- Ba2 Ga1 Mg4 Sn3 (C222, No. 21), Zn atom occupying a Mg lattice site (site 2 of 3), 1 out of 12: r2SCAN substitution energy 0.50 eV
- Hf1 Pd1 Si1 (Pnma, No. 62), Nb atom occupying a Hf lattice site, 1 out of 8: HSE06 (remark: doubtful: it includes the strain energy of another functional's geometry) substitution energy 0.89 eV
- Cu2 Rb1 S4 V1 (Ama2, No. 40), Te atom occupying a S lattice site (next to 2 Cu and 1 V), 1 out of 16: PBEsol substitution energy 1.03 eV
- As1 In3 Te4 Zn1 (P1, No. 1), Cd atom occupying a Zn lattice site, 1 out of 4: HSE06 (remark: doubtful: it includes the strain energy of another functional's geometry) substitution energy 0.10 eV